Formula; Case; Functional; Remark; Shortest bond length Cu-O [Å]; Longest bond length Cu-O [Å]; Shortest bond length Cu-W (to the surface) [Å]; Longest bond length Cu-W (to the surface) [Å]; Height above the adsorbate-free surface's top heavy atom [Å]
bare W(110) surface; "Cu atom (in C5H7CuO2; bonded to 2 O, and to 2 W of the surface) of the adsorbed product of the step Cu(acac)2 → Cu(acac)* + acac*, adsorbed at an areal density of 0.88/nm²"; r2SCAN+rVV10; the product may have lower forms; 1.97; 2.00; 2.53; 2.60; 2.0